Computed values

We ran PBE on a (100) film of NiGe (about 8 Å thick) and found that its D(E) averaged from about 0.2 eV below to about 0.2 eV above EF is 0.559 states/eV per atom.

We ran PBEsol on the AgAu(11-20) surface (R-3m) (film 5.7 angstroms in thickness) and found that its D(E) averaged from about 0.2 eV below to about 0.2 eV above EF is 0.280 states/eV per atom.

When the Nb5Se2S2(001) surface (C2/m) (film 13.8 angstroms in thickness) is calculated with PBEsol, the D(E) averaged from about 0.2 eV below to about 0.2 eV above EF is 0.609 states/eV per atom.

When the (010) surface of HfTaNbC3 (Imm2) (11.2 Å film) is calculated with WC, the D(E) averaged from about 0.2 eV below to about 0.2 eV above EF is 0.413 states/eV per atom.

We ran r2SCAN on the NbTiSi4(010) surface (Amm2) (film 7.0 angstroms in thickness) and found that its D(E) averaged from about 0.2 eV below to about 0.2 eV above EF is 0.448 states/eV per atom.

We ran PBEsol on the InLi(110) surface (Pm-3m) (film 4.7 angstroms in thickness) and found that its D(E) averaged from about 0.2 eV below to about 0.2 eV above EF is 0.314 states/eV per atom.

When the SnNiCuAg(100) surface (Pmn2_1) (film 4.5 angstroms in thickness) is calculated with PBE (remark: doubtful), the D(E) averaged from about 0.2 eV below to about 0.2 eV above EF is 0.648 states/eV per atom.

We ran PBEsol on the Co3Ru2Si5(110) surface (P4/mmm) (film 6.1 angstroms in thickness) (remark: doubtful) and found that its D(E) averaged from about 0.2 eV below to about 0.2 eV above EF is 0.440 states/eV per atom.